WC predicts that In₂CdGeO₆ in P6̄m2, #187 has a density of states within about 0.2 eV of the Fermi level of 0.078 states/eV per atom.
vdW-DF-cx gives antifluorite SnMg₂ a density of states within about 0.2 eV of the Fermi level of 0.059 states/eV per atom.
PBE+D3 predicts that CdPbO₂ in Pmma, #51 (remark: doubtful) has a density of states within about 0.2 eV of the Fermi level of 0.060 states/eV per atom.
optB88-vdW gives Ir₃ZrB₂ in P6/mmm, #191 (using the ZrCo₃B₂ cell parameters) a density of states within about 0.2 eV of the Fermi level of 0.347 states/eV per atom.
DFT-LDA gives SnSiGe₂ in P6₃mc, #186 (-0.8% (0001) biaxial strain) a density of states within about 0.2 eV of the Fermi level of 0.055 states/eV per atom.
GGA-PBE predicts that Ru₂NbTa in P4/mmm, #123 (+0.75% (001) biaxial strain) has a density of states within about 0.2 eV of the Fermi level of 0.868 states/eV per atom.
WC predicts that a free-standing 2D crystal of TiOCl (in-plane εxx = εyy = +2.4%) has a density of states within about 0.2 eV of the Fermi level of 0.523 states/eV per atom.
GGA-PBE gives HfTi2NiSi4 in Pm (-1% biaxial strain in the (010) plane) a density of states within about 0.2 eV of the Fermi level of 0.528 states/eV per atom.
GGA-PBE predicts that Li2MgSb in P4/mmm has a density of states within about 0.2 eV of the Fermi level of 0.214 states/eV per atom, a mean Fermi velocity of 8.207 10⁵ m/s, a shear modulus (Hill average) of 29.67 GPa, a Young's modulus (Hill average) of 69.72 GPa, an elastic constant C11 of 92.58 GPa and an elastic constant C12 of 14.60 GPa.
LAK gives In₂Ni₃Sb₂ in C2/m, #12 (+3% (001) biaxial strain) a density of states within about 0.2 eV of the Fermi level of 0.330 states/eV per atom.
TPSS gives VTaSe₅ in I4mm, #107 (P = 4.5 GPa) a density of states within about 0.2 eV of the Fermi level of 0.610 states/eV per atom and a largest spin moment on one atom of 0.000 μB.
GGA-PBEsol gives MnZnTe2 in R3m (remark: not the ground state) a density of states within about 0.2 eV of the Fermi level of 0.292 states/eV per atom, a mean Fermi velocity of 2.258 10⁵ m/s, a spin polarisation near the Fermi level of -37.77 % and a largest spin moment on one atom of 4.035 μB.
DFT-LDA gives epsilon-TiH₂ a density of states within about 0.2 eV of the Fermi level of 0.385 states/eV per atom and a mean Fermi velocity of 2.492 10⁵ m/s.
GGA-PBE predicts that NiPtGeSi in Pm, #6 (+1.2% (001) biaxial strain) has a density of states within about 0.2 eV of the Fermi level of 0.350 states/eV per atom, an energy relative to the unstrained cell of 2.810 meV/atom and a mean in-plane stress, positive in tension of 2.576 GPa.
rev-vdW-DF2 gives AgCuAl2 in P4mm (on the lattice of AgCuIn2) a density of states within about 0.2 eV of the Fermi level of 0.424 states/eV per atom.
DFT-LDA predicts that NbTi3C4 in Pmmm (-2.4% biaxial strain in the (001) plane) (remark: doubtful: the k-mesh, or the interpolation on it, may be too coarse) has a density of states within about 0.2 eV of the Fermi level of 0.248 states/eV per atom.